RPBE + transition-state theory with r2SCAN vibrations run on Cu adatom on Al/Cu-terminated D513 Cu2Al3(11-20), unreconstructed surface (remark: the same calculation in r2SCAN missed its lab check on pure metals' adatoms; this ideal face wouldn't be stable in equilibrium; the path runs obliquely to this direction) finished: log₁₀(D_∥ / cm² s⁻¹) of the defect at 300 °C, parallel to [001] = -13.8
PBEsol + transition-state theory with r2SCAN vibrations run on PdSi [Pnma], Si_Pd–V_Pd defect complex (remark: the same calculation in r2SCAN missed its lab check on diffusion in compounds; a lower path may exist) finished: log10 D_d ∥ b (defect diffusivity in cm²/s, T = 300 °C) = -15.9
RPBE + transition-state theory with r2SCAN vibrations run on the Si adatom on Si/Ta-terminated C40 TaSi2(11-20), ideal cut, lowest-energy termination (remark: the same calculation in r2SCAN missed its lab check on pure metals' adatoms; this ideal face wouldn't be stable in equilibrium) finished: base-10 logarithm of the defect diffusion coefficient (cm²/s) across [001] at 300 °C = -10.3
r2SCAN + transition-state theory with r2SCAN vibrations run on Si adatom on the CrB-type ZrSi(111) surface with mixed Si/Zr termination, bulk-truncated surface, most stable termination (remark: this method missed its lab check on pure metals' adatoms; the path runs obliquely to this direction) finished: log₁₀(D_∥ / cm² s⁻¹) of the defect at 300 °C, parallel to [11̄0] = -10.8, log10 of the surface diffusion coefficient for mass transport times layer thickness, δD_s in cm³/s, at 100 °C along [11̄0] for the stoichiometric crystal = -28.8, log10 of the surface diffusion coefficient for mass transport times layer thickness, δD_s in cm³/s, at 300 °C along [11̄0] for the stoichiometric crystal = -22.5, log10 of the surface diffusion coefficient for mass transport times layer thickness, δD_s in cm³/s, at 400 °C along [11̄0] for the stoichiometric crystal = -20.7
r2SCAN + transition-state theory with r2SCAN vibrations run on NiSi₂ [Fm3̄m], Si monovacancy (V_Si) (remark: this method missed its lab check on diffusion in compounds) finished: base-10 logarithm of the defect diffusivity in cm²/s at 300 °C = -13.6
r2SCAN + transition-state theory with r2SCAN vibrations run on isolated Al adatom on tetragonal D0_22 Al₃Hf(101) with Al termination, bulk-truncated surface, most stable termination (remark: this method missed its lab check on pure metals' adatoms) finished: base-10 logarithm of the defect diffusion coefficient (cm²/s) across [010] at 300 °C = -5.1, decimal logarithm of the thickness-weighted surface mass diffusivity δD in cm³/s at 100 °C, across [010], in the stoichiometric crystal = -26.7, decimal logarithm of the thickness-weighted surface mass diffusivity δD in cm³/s at 300 °C, across [010], in the stoichiometric crystal = -20.4, decimal logarithm of the thickness-weighted surface mass diffusivity δD in cm³/s at 400 °C, across [010], in the stoichiometric crystal = -18.6
RPBE + transition-state theory with r2SCAN vibrations run on ZrSi₂ [Cmcm], Si self-interstitial (Siᵢ) (remark: the same calculation in r2SCAN missed its lab check on diffusion in compounds) finished: log10 of the defect diffusion coefficient along the a axis in cm²/s at 300 °C = -8.9
RPBE + transition-state theory with r2SCAN vibrations run on Y adatom on the Y-terminated (010) surface of CrB-type YSi, bulk-truncated surface, most stable termination (remark: the same calculation in r2SCAN missed its lab check on pure metals' adatoms; uses lower magnetic states in which it wasn't relaxed; this ideal face wouldn't be stable in equilibrium) finished: base-10 logarithm of the defect diffusion coefficient (cm²/s) across [001] at 300 °C = -12.5, decimal logarithm of the thickness-weighted surface mass diffusivity δD in cm³/s at 100 °C, across [001], in the stoichiometric crystal = -56.8, decimal logarithm of the thickness-weighted surface mass diffusivity δD in cm³/s at 300 °C, across [001], in the stoichiometric crystal = -40.1, decimal logarithm of the thickness-weighted surface mass diffusivity δD in cm³/s at 400 °C, across [001], in the stoichiometric crystal = -35.5
PBEsol + transition-state theory with r2SCAN vibrations run on Al₃Ni₅ [Cmmm], Al self-interstitial (Alᵢ), a < b setting (remark: the same calculation in r2SCAN missed its lab check on diffusion in compounds; its lowest form is Al on Ni's site plus Ni interstitial; a lower path may exist) finished: log10 D_d ∥ b (defect diffusivity in cm²/s, T = 300 °C) = -14.8
r2SCAN + transition-state theory with r2SCAN vibrations run on Mo3Al [Pm-3n], interstitial Mo (remark: this method missed its lab check on diffusion in compounds) finished: base-10 logarithm of the defect diffusivity in cm²/s at 300 °C = -6.0
r2SCAN + transition-state theory with r2SCAN vibrations run on Al vacancy on the Al/Ni-terminated (110) surface of CsCl-type NiAl, unreconstructed surface (remark: this method missed its lab check on pure metals' adatoms) finished: log₁₀(D_∥ / cm² s⁻¹) of the defect at 300 °C, parallel to [001] = -12.6, log10 of the surface diffusion coefficient for mass transport times layer thickness, δD_s in cm³/s, at 100 °C along [001] for the stoichiometric crystal = -48.8, log10 of the surface diffusion coefficient for mass transport times layer thickness, δD_s in cm³/s, at 300 °C along [001] for the stoichiometric crystal = -35.2, log10 of the surface diffusion coefficient for mass transport times layer thickness, δD_s in cm³/s, at 400 °C along [001] for the stoichiometric crystal = -31.5
RPBE + transition-state theory with r2SCAN vibrations run on Al₂Pt [Fm3̄m], Pt monovacancy (V_Pt) (remark: the same calculation in r2SCAN missed its lab check on diffusion in compounds; a lower path may exist) finished: base-10 logarithm of the defect diffusivity in cm²/s at 300 °C = -24.0